Simulation summary

amorphous MoO3 with 4.1 OH/nm² (native-oxide model for Mo) after O-H* + MoO2Br2 → O-MoO2Br* + HBr, reaction MoO2Br* + H2 → (MoO2Br·H2)* (with its H-H bond parted), 1.46 nm² supercell, gas pressure 10 Pa / transition-state theory on optB88-vdW//r²SCAN+rVV10 (remark: not checked against measurements; a structure isn't fully relaxed; one patch of a glass that a learned potential made; the path was followed in a higher electronic state; the precursor's own reaction is doubtful; with estimated vibrations) / log10 of the rate constant of the reaction from the adsorbed state in s⁻¹ (250 °C): -7.1
amorphous SiO2 with 4.1×10¹⁴ OH/cm², reaction O-[C10H23Si]* + HfCl4 → O-HfCl3* + [C10H23Si]Cl at a full inhibitor layer of (dimethylamino)dimethyl(octyl)silane (bound by SiMe2(nOct)(NMe2) + H* → SiC10H23* + C2H7N; 2.8 per nm²), 1.45 nm² supercell, gas pressure 10 Pa / transition-state theory on HSE06-D3(BJ)//r²SCAN+rVV10 (remark: not checked against measurements; an unconfirmed saddle; one patch of a glass that a learned potential made; the slab has a lower form; with estimated vibrations) / log10 of the rate constant of the reaction from the adsorbed state in s⁻¹ (250 °C): -10.9
amorphous HfO2 with 6.7×10¹⁴ OH/cm², reaction O-[C3H9Si]* + HfCp(OMe)3 → O-Hf(C5H5)(OMe)2* + [C3H9Si]OMe (HfCp(OMe)3 = (cyclopentadienyl)trimethoxohafnium) at a full inhibitor layer of (dimethylamino)trimethylsilane (bound by SiMe3(NMe2) + H* → SiC3H9* + C2H7N; 2.5 per nm²), 1.19 nm² supercell, gas pressure 10 Pa / transition-state theory on HSE06-D3(BJ)//r²SCAN+rVV10 (remark: not checked against measurements; from a constrained structure, not a true saddle; one patch of a glass that a learned potential made; with estimated vibrations) / log10 of the rate constant of the reaction from the adsorbed state in s⁻¹ (250 °C): -6.4
clean Ru(0001), reaction [C8H18O3P]* + HfCl4 → Cl* + [C8H18O3P]HfCl3* at a full inhibitor layer of octylphosphonic acid (bound by OctPO3H2 → PC8H18O3* + ½ H2; 5.7 per nm²), 1.57 nm² supercell, gas pressure 10 Pa / transition-state theory on rev-vdW-DF2//r²SCAN+rVV10 (remark: not checked against measurements; a lower path may exist; from a constrained structure, not a true saddle; the top may be a constrained point on the way into the layer; with estimated vibrations) / log10 of the rate constant of the reaction from the adsorbed state in s⁻¹ (250 °C): -25.3
clean Mo(110), reaction [C4H7O]* + Ru(tmm)(CO)3 → [C4H7O]Ru(tmm)(CO)2* + CO (Ru(tmm)(CO)3 = tricarbonyl(trimethylenemethane)ruthenium) at a full inhibitor layer of butanal (bound by butanal → C4H7O* + ½ H2; 5.9 per nm²), less one molecule per cell,, 1.54 nm² supercell, gas pressure 10 Pa / transition-state theory on rev-vdW-DF2//r²SCAN+rVV10 (remark: not checked against measurements; from a constrained structure, not a true saddle; with estimated vibrations) / log10 of the rate constant of the reaction from the adsorbed state in s⁻¹ (250 °C): -16.2
bare cubic TaN(100), distorted, reaction Ru(dmbd)(CO)3 → Ru(dmbd)(CO)2* + CO* (Ru(dmbd)(CO)3 = tricarbonyl(2,3-dimethylbutadiene)ruthenium), 1.54 nm² cell, gas at 10 Pa / transition-state theory on optB88-vdW//r²SCAN+rVV10 (remark: r2SCAN+rVV10 missed its lab check on sticking probabilities; a lower path may exist; a structure isn't fully relaxed; an unconfirmed saddle; includes a rearrangement of the surface; its electronic state is in doubt; the adsorbed molecule has a nearly broken bond; the ideal slab's distortion is peculiar to this cell; with estimated vibrations) / log10 of the rate constant of the reaction from the adsorbed state in s⁻¹ (250 °C): 5.9
amorphous Si3N4 with 4.3 NH2 and 4.3 NH per nm², reaction [C6H5O]* + HfCl4 → Cl* + [C6H5O]HfCl3 at a full inhibitor layer of phenol (bound by phenol → C6H5O* + H*; 1.7 per nm²), 1.16 nm² cell, gas at 10 Pa / transition-state theory on HSE06-D3(BJ)//r²SCAN+rVV10 (remark: not checked against measurements; its edge-sharing tetrahedra may be unusually reactive; one patch of a glass that a learned potential made; the slab has a lower form; with estimated vibrations) / log10 of the rate constant of the reaction from the adsorbed state in s⁻¹ (250 °C): -7.7
clean W(110), reaction Hf(NMe2)4 → Hf(NMe2)3* + NMe2* (Hf(NMe2)4 = tetrakis(dimethylamido)hafnium) at a full inhibitor layer of phenylphosphonic acid (bound by PhPO3H2 → PC6H6O3* + ½ H2; 2.0 per nm²), 1.48 nm² supercell, gas pressure 10 Pa / transition-state theory on rev-vdW-DF2//r²SCAN+rVV10 (remark: not checked against measurements; from a constrained structure, not a true saddle; with estimated vibrations) / log10 of the rate constant of the reaction from the adsorbed state in s⁻¹ (250 °C): -14.0